DFT results

Task: estimate the r2SCAN+U, by a search for non-collinear orders result for F2 Mn1 Na3 O3 Sc1 (P3m1).
Answer: total magnetic moment allowing for noncollinear order 0.00 μB per formula unit

Task: estimate the r2SCAN, by a search for non-collinear orders result for Fe5 Li2 S8 (P1).
Answer: total magnetic moment allowing for noncollinear order 4.00 μB per formula unit

Q: What does r2SCAN+U, by a search for non-collinear orders give for Ba2 Co1 Fe2 O7 (P-42<sub>1</sub>m)?
A: The total magnetic moment allowing for noncollinear order is 2.91 μB per formula unit.

Task: estimate the r2SCAN, by a search for non-collinear orders result for Ac1 Ge1 Mn1 (P4/nmm).
Answer: total magnetic moment allowing for noncollinear order 0.00 μB per formula unit

Q: What does r2SCAN, by a search for non-collinear orders give for K1 Mn2 S4 Sc1 (P-3m1)?
A: The total magnetic moment allowing for noncollinear order is 0.00 μB per formula unit.

Task: estimate the r2SCAN, by a search for non-collinear orders result for Fe2 Mn5 S8 (P-42m).
Answer: total magnetic moment allowing for noncollinear order 13.05 μB per formula unit

Task: estimate the r2SCAN+U+rVV10, by a search for non-collinear orders result for Fe2 O3 (C2/c).
Answer: total magnetic moment allowing for noncollinear order 0.00 μB per formula unit

Task: estimate the r2SCAN, by a search for non-collinear orders result for Mn3 N4 Si1 (I-42m).
Answer: total magnetic moment allowing for noncollinear order 3.00 μB per formula unit

Task: estimate the r2SCAN+rVV10, by a search for non-collinear orders result for Mn1 Se1 (P-43m).
Answer: total magnetic moment allowing for noncollinear order 2.50 μB per formula unit

Q: What does r2SCAN, by a search for non-collinear orders give for NaMn2InS4 (P-3m1)?
A: The total magnetic moment allowing for noncollinear order is 0.00 μB per formula unit.

Q: What does r2SCAN, by a search for non-collinear orders give for Mn1 Rh1 Se3 Tl1 (R3m)?
A: The total magnetic moment allowing for noncollinear order is 0.00 μB per formula unit.

Task: estimate the r2SCAN+U, by a search for non-collinear orders result for F3 Fe1 (P6/mmm).
Answer: total magnetic moment allowing for noncollinear order 0.00 μB per formula unit